Simulation summary

At the HSE06 level, tetragonal Co₄SiGe (#123) (remark: doubtful: the cells may be in different spin or electronic states, so their differences needn't come from the stated change) shows an atomic volume of 13.4 Å^3/atom.
At the r2SCAN level, LaSeF (Cmcm) shows an atomic volume of 26.7 Å^3/atom.
According to r2SCAN, monoclinic Ag₄HfTe₃S (#8) has a theoretical electronic band gap of 1.60 eV.
According to r2SCAN, InGa4BAs6 (P3m1) has a lowest q = 0 optical phonon frequency ν_opt (minus sign if imaginary) of 36.96 cm⁻¹.
At the r2SCAN level, CdInPS (R3m) (+2.4% uniaxial strain along [0001]) shows an average lateral strain of -0.611 %.
At the MS2 level, SrSc2S2Se2 (Cccm) shows a conduction-band effective mass of 0.94 m0.
According to r2SCAN, tetragonal CaSiP₂ (#122) has a conduction-band effective mass of 0.53 m0.
According to r2SCAN, rhombohedral Na₄BaP₂ (#166) has a conduction-band effective mass of 0.18 m0.
At the GFN1-xTB (tight binding) level, rhombohedral In₅As₄Sb (#160) (at 2 GPa) shows a lowest q = 0 optical phonon frequency ν_opt (minus sign if imaginary) of -29.63 cm⁻¹.
According to HSE06, orthorhombic TiWSi₂ (#31) (remark: doubtful: the average over energy may be far from the value at the Fermi level itself, and can even change the other way) has a DOS near EF (about ±0.2 eV) of 0.234 states/eV per atom.
According to r2SCAN, L12 PtNi₃ (#221) ((001) biaxial strain, ε∥ = +1.5%, ε⊥ = 0) has a DOS near EF (about ±0.2 eV) of 1.250 states/eV per atom, a mean Fermi velocity ⟨vF⟩ of 2.916 10⁵ m/s, an electron spin polarization in an energy window around EF of -74.59 %, a largest local spin magnetic moment μ_spin of 0.905 μ_B, a strain energy Es of 7.989 meV per atom and a mean in-plane stress σ∥ (positive = tensile) of 6.800 GPa.
At the HSE12s level, orthorhombic Cs₄Mg₂Zn₂As₃P (#42) shows a theoretical electronic band gap of 1.28 eV.